First-principles data

HSE06 on r2SCAN+rVV10 geometries gives α-PbO2-type TiO2 with 2 Y for Ti and 2 F for O in 8 formula units (lowest arrangement found, stress-free) (remark: the same calculation in r2SCAN+rVV10 missed its lab check; the rutile cell is partly reconstructed; the α-PbO2-type cell is partly reconstructed; these methods wrongly put other TiO2 phases below rutile; the α-PbO2-type cell's phonons weren't tested) an energy relative to the rutile phase of -162.7 meV per formula unit.
r2SCAN-D4/SMD//B3LYP-D4 predicts that Hf-O bond breaking by acid hydrolysis (H3O⁺, aqueous) in the Hf(OH)3-OHf(OH)3 cluster model of HfO2 (no further explicit waters, etchant at 1 mol/L, hydrolysis) (remark: this method missed its lab check; includes the metal's uptake of water; the metal may hold too few waters; with so few waters the separated reactants lie too high, so the etchant seems too reactive; forms with a further bridge, which can be much lower, were left out) has a Gibbs energy of the reactant complex relative to the separated reactants (25 °C) of -91.9 kJ/mol, a Gibbs energy of the transition state relative to the separated reactants (Hf-O breaks, 25 °C) of -29.0 kJ/mol and a Gibbs energy of the product complex relative to the separated reactants (25 °C) of -34.2 kJ/mol.
r2SCAN predicts that an H atom (of a hydroxyl; nearest O at 0.974 and 2.07 Å; its O has Ga at 1.96 Å (which has 4 O), Zn at 2.03 Å (4 O), Zn at 2.32 Å (4 O)) at an O vacancy holding two H (charge +2; as one H on metal and a hydroxyl; the missing O was bonded to 1 Ga and 3 Zn; nearest metals Zn at 1.8 Å, Zn at 1.9 Å, Zn at 2.7 Å, Ga at 3.1 Å and In at 3.4 Å) in amorphous form of InGaZnO4 (remark: such values missed their lab check, which had only other elements; a learned potential made the glass) has a quadrupole coupling C_Q of ²H of 0.272 MHz and a field-gradient asymmetry η of 0.04.
r2SCAN gives an O atom (bonded to 2 In and 1 Ga; 2.60 Å from the defect) at interstitial H (charge -1; as H on metal; nearest metals In at 1.9 Å, In at 2.0 Å, Zn at 2.5 Å, Ga at 2.7 Å and Zn at 3.1 Å) in amorphous In-Ga-Zn oxide (In:Ga:Zn = 2:2:1) (remark: not checked against measurements; a learned potential made the glass; usually not the lowest form at this charge; includes a lasting rearrangement of the glass; without the cell's charged background, about 0.2 eV higher per unit of positive charge; with the core hole its sign may differ) an initial-state O 1s binding-energy shift (relative to its element's mean in the defect-free film) of -0.08 eV and an initial-state O 1s binding-energy shift (relative to the same atom without the defect) of -0.13 eV.
HISS gives interstitial H near the interfaces of HfO2 on an interfacial SiO2 layer on Si(110) (1.7 Å into the amorphous SiO2 from interface 4, the lower (110) face of Si against SiO2, bonded to 1 O at charge +1, bonded to 2 Hf at charge -1, Fermi level at the VBM of Si, against H2 molecules) (remark: one site in one model; its depth differs with its charge; not checked against measurements) a formation energy (charge -1) of 2.48 eV.
PBE0-D3(BJ)//ωB97X-D3(BJ) predicts that the gas-phase dissociation Ta(SiH3)Cl4 → TaCl4 + SiH3 (remark: not checked against measurements) has a bond dissociation energy at 0 K of 1.89 eV.
rev-vdW-DF2 gives HCN(ads) → CH(ads) + N(ads) on CoSi2(110) with mixed Co/Si termination (remark: this method missed its lab check) an activation barrier from the adsorbed reactant of 1.00 eV and an energy of the transition state relative to the gas-phase reactant of -0.46 eV.
r2SCAN+rVV10 gives the reaction MoOF4 → MoOF3* + F* (opening one of the surface's Si-O bonds) on a-SiO2 (4.1 OH/nm²) (surface cell area 1.45 nm²) (remark: one patch of a glass that a learned potential made; the slab has a lower form) a Mo-O distance at the transition state (a bond that the reaction forms) of 2.24 Å, a F-Si distance at the transition state (a bond that the reaction forms) of 1.94 Å, a Mo-F distance at the transition state (a bond that the reaction breaks) of 1.99 Å, a O-Si distance at the transition state (a bond that the reaction breaks) of 1.78 Å and a lower bound on the transition state's imaginary frequency of 58 cm-1.
r2SCAN gives an O atom (neighbours Zn at 1.87 Å (which has 4 O), Ga at 1.95 Å (5 O), Zn at 2.07 Å (4 O), In at 2.28 Å (5 O); 2.17 Å from the defect) at an O vacancy (charge +2; the missing O was bonded to 1 In, 1 Ga and 2 Zn; nearest metals Zn at 1.9 Å, Ga at 2.0 Å, In at 2.0 Å, Zn at 2.7 Å and Zn at 3.7 Å) in amorphous phase of In-Ga-Zn-O with 2:1:1 cation stoichiometry (remark: such values missed their lab check; a learned potential made the glass; includes a lasting rearrangement of the glass) a quadrupole coupling C_Q of ¹⁷O of -2.40 MHz and a field-gradient asymmetry η of 0.35.
HSE06 gives beta-MgPd3 (structure optimized with r2SCAN) a ballistic conductance per area (across the (001) plane) of 0.773 ×10¹⁵ S/m², a ballistic conductance per area (across the (110) plane) of 0.827 ×10¹⁵ S/m² and a ballistic conductance per area (across the (111) plane) of 0.823 ×10¹⁵ S/m².
rev-vdW-DF2//r2SCAN+rVV10 gives the etch step *AlCl + *O + HF(g) + H2O(g) → *AlCl-F + *O-H + H2O(g) (HF splitting its H-F bond over AlCl and O, with H2O as the proton's relay) on chlorinated (0001) surface of α-Al2O3 bearing 5.1 terminal chlorine atoms and 5.1 bridging OH groups per square nanometer (cell area 1.37 nm²) (remark: not checked against measurements) a co-adsorption energy of both molecules before reaction (negative if bound) of -1.24 eV, a reaction energy (from the separated reactants to the separated products) of -0.54 eV, a reaction energy (from the separated reactants to the adsorbed products, before desorption) of -1.53 eV and a desorption energy of the gaseous product of 0.99 eV.
HISS predicts that a Mo interstitial defect in 4H-silicon carbide (spin state with total moment 1 μB for defect charge +1 and 0 μB for defect charge 0) (remark: such values missed their lab check) has an emission width at 0 K (electron capture at charge +1) of 0.35 eV and an emission width at 0 K (hole capture at charge 0) of 0.39 eV.